DFT results

According to LAK with a full core hole on r2SCAN geometries, an O atom (neighbours Zn at 1.99 Å (which has 4 O), In at 2.15 Å (6 O), In at 2.19 Å (5 O), Zn at 2.23 Å (5 O)) in amorphous phase of In-Ga-Zn-O with 2:1:3 cation stoichiometry (melt-quench model no. 5, without defects, 1 eV smearing, energy calibration from the experimental ZnO peak position) (remark: not checked against measurements; a learned potential made the glass) has a X-ray absorption cross-section σ at O K-edge peak 1 of 3 of 0.82 Mb, an O K-edge XAS peak cross-section (peak 2 of 3) of 1.02 Mb and an O K-edge XAS peak height (absolute cross section, 3rd of 3 peaks) of 0.30 Mb.
At the r2SCAN with a full core hole level, an O atom (neighbours Zn at 2.00 Å (which has 4 O), In at 2.12 Å (5 O), In at 2.17 Å (5 O), In at 2.42 Å (6 O); 2.68 Å from the defect) at an O vacancy (charge +2; the missing O was bonded to 2 In and 2 Zn; nearest metals Zn at 2.2 Å, Zn at 2.7 Å, In at 2.8 Å, In at 3.0 Å and Zn at 3.1 Å) in amorphous In-Zn-O with In:Zn = 1:2 (broadened by 1 eV, energy scale aligned to the experimental peak of ZnO) (remark: not checked against measurements; a learned potential made the glass) shows a X-ray absorption cross-section σ at O K-edge peak 1 of 3 of 0.96 Mb, an O K-edge XAS peak cross-section (peak 2 of 3) of 0.66 Mb and an O K-edge XAS peak height (absolute cross section, 3rd of 3 peaks) of 0.71 Mb.
According to r2SCAN with half a core hole, an O atom (neighbours Zn at 1.93 Å (which has 4 O), Zn at 2.05 Å (5 O), Zn at 2.05 Å (6 O), In at 2.12 Å (6 O)) in amorphous In-Zn-O with In:Zn = 1:1 (melt-quench model no. 6, without defects, 1 eV smearing, energy calibration from the experimental ZnO peak position) (remark: not checked against measurements; a learned potential made the glass) has a X-ray absorption cross-section σ at O K-edge peak 1 of 2 of 1.25 Mb and an O K-edge XAS peak cross-section (peak 2 of 2) of 0.98 Mb.
According to r2SCAN with a full core hole, an O atom (neighbours Zn at 1.99 Å (which has 4 O), In at 2.09 Å (6 O), In at 2.11 Å (4 O), In at 2.22 Å (6 O); 3.51 Å from the defect) at an O vacancy (charge 0; the missing O was bonded to 3 In; nearest metals In at 1.7 Å, In at 2.1 Å, In at 3.4 Å, In at 3.6 Å and In at 3.8 Å) in amorphous In-Zn oxide (In:Zn = 2:1) (1 eV broadening, energy scale calibrated to ZnO's measured peak) (remark: not checked against measurements; a learned potential made the glass; it may ionize in a larger cell) has a X-ray absorption cross-section σ at O K-edge peak 1 of 4 of 0.97 Mb, an O K-edge XAS peak cross-section (peak 2 of 4) of 0.78 Mb, an O K-edge XAS peak height (absolute cross section, 3rd of 4 peaks) of 0.49 Mb and a σ_peak (O K-edge, peak 4 of 4) of 0.38 Mb.
According to LAK with a full core hole on r2SCAN geometries, an O atom (neighbours Ga at 1.86 Å (which has 4 O), In at 2.16 Å (5 O), In at 2.46 Å (6 O); 2.06 Å from the defect) at an O vacancy (charge +2; the missing O was bonded to 2 In and 1 Ga; nearest metals Ga at 2.1 Å, In at 2.4 Å, In at 2.4 Å, In at 3.5 Å and Ga at 3.7 Å) in amorphous phase of In-Ga-Zn-O with 3:2:1 cation stoichiometry (broadened by 1 eV, energy scale aligned to the experimental peak of ZnO) (remark: not checked against measurements; a learned potential made the glass) has a X-ray absorption cross-section σ at O K-edge peak 1 of 2 of 0.98 Mb and an O K-edge XAS peak cross-section (peak 2 of 2) of 0.40 Mb.
At the r2SCAN with half a core hole level, an O atom (neighbours In at 2.08 Å (which has 5 O), In at 2.09 Å (6 O), In at 2.12 Å (5 O)) in reduced-density amorphous InGaZnO4 (ρ = 4.75 g cm⁻³) (melt-quench model no. 6, without defects, 1 eV smearing, energy calibration from the experimental ZnO peak position) (remark: not checked against measurements; a learned potential made the glass) shows a X-ray absorption cross-section σ at O K-edge peak 1 of 2 of 0.89 Mb and an O K-edge XAS peak cross-section (peak 2 of 2) of 1.12 Mb.
According to LAK with a full core hole on r2SCAN geometries, an O atom (of a hydroxyl; neighbours Zn at 2.01 Å (which has 4 O), In at 2.10 Å (5 O), In at 2.54 Å (6 O); H at 0.997 Å; 1.0 Å from the defect) at interstitial H (charge +1; as a hydroxyl; nearest metals Zn at 2.3 Å, Zn at 2.5 Å, In at 2.8 Å, In at 2.8 Å and In at 3.0 Å) in amorphous In-Zn-O with In:Zn = 1:3 (broadened by 1 eV, energy scale aligned to the experimental peak of ZnO) (remark: not checked against measurements; a learned potential made the glass; includes a lasting rearrangement of the glass) has a X-ray absorption cross-section σ at O K-edge peak 1 of 2 of 1.36 Mb and an O K-edge XAS peak cross-section (peak 2 of 2) of 0.70 Mb.
According to r2SCAN with a full core hole, an O atom (neighbours In at 2.09 Å (which has 6 O), In at 2.09 Å (6 O), In at 2.13 Å (6 O)) in amorphous In-Zn-O with In:Zn = 5:1 (melt-quench model no. 1, without defects, 1 eV smearing, energy calibration from the experimental ZnO peak position) (remark: not checked against measurements; a learned potential made the glass) has a X-ray absorption cross-section σ at O K-edge peak 1 of 2 of 0.91 Mb and an O K-edge XAS peak cross-section (peak 2 of 2) of 0.87 Mb.
According to LAK with a full core hole on r2SCAN geometries, an O atom (neighbours Ga at 1.84 Å (which has 4 O), Ga at 1.88 Å (4 O), Ga at 1.97 Å (3 O); 3.52 Å from the defect) at an O vacancy (charge 0; the missing O was bonded to 1 Ga and 3 Zn; nearest metals Ga at 1.6 Å, Zn at 1.7 Å, Zn at 2.6 Å, Zn at 2.8 Å and Ga at 3.2 Å) in amorphous Ga-Zn oxide (Ga:Zn = 1:5) (1 eV broadening, energy scale calibrated to ZnO's measured peak) (remark: not checked against measurements; a learned potential made the glass) has a X-ray absorption cross-section σ at O K-edge peak 1 of 3 of 0.97 Mb, an O K-edge XAS peak cross-section (peak 2 of 3) of 1.12 Mb and an O K-edge XAS peak height (absolute cross section, 3rd of 3 peaks) of 0.68 Mb.
According to r2SCAN with a full core hole, an O atom (neighbours Zn at 2.00 Å (which has 5 O), In at 2.11 Å (6 O), In at 2.15 Å (5 O), In at 2.28 Å (6 O)) in amorphous phase of In-Ga-Zn-O with 5:1:6 cation stoichiometry (melt-quench model no. 5, without defects, 1 eV smearing, energy calibration from the experimental ZnO peak position) (remark: not checked against measurements; a learned potential made the glass) has a X-ray absorption cross-section σ at O K-edge peak 1 of 2 of 1.15 Mb and an O K-edge XAS peak cross-section (peak 2 of 2) of 0.75 Mb.
According to LAK with a full core hole on r2SCAN geometries, an O atom (neighbours Ga at 1.85 Å (which has 5 O), Ga at 1.93 Å (5 O), In at 2.11 Å (5 O)) in amorphous In-Ga-Zn oxide (In:Ga:Zn = 1:4:1) (defect-free, quenched sample 7, 1 eV broadening, energy scale calibrated to ZnO's measured peak) (remark: not checked against measurements; a learned potential made the glass) has a X-ray absorption cross-section σ at O K-edge peak 1 of 2 of 1.13 Mb and an O K-edge XAS peak cross-section (peak 2 of 2) of 0.93 Mb.
At the LAK with a full core hole on r2SCAN geometries level, an O atom (neighbours Zn at 1.91 Å (which has 4 O), In at 2.09 Å (5 O), In at 2.10 Å (5 O); 1.72 Å from the defect) at an O vacancy (charge +2; the missing O was bonded to 3 In and 1 Zn; nearest metals Zn at 2.4 Å, In at 2.4 Å, In at 2.5 Å, In at 2.7 Å and In at 2.9 Å) in amorphous phase of In-Ga-Zn-O with 1:3:6 cation stoichiometry (broadened by 1 eV, energy scale aligned to the experimental peak of ZnO) (remark: not checked against measurements; a learned potential made the glass; includes a lasting rearrangement of the glass) shows a X-ray absorption cross-section σ at O K-edge peak 1 of 2 of 1.15 Mb and an O K-edge XAS peak cross-section (peak 2 of 2) of 0.57 Mb.